Calculated properties

crystal & space group & case & method & result \\
\hline
cubic ZrO2 & - & at 10 GPa & mBJ & mean electron mass 1.00 m_e \\
TiSiC2 & P63mc & - & PBEsol & volume 11.6 Å³/atom \\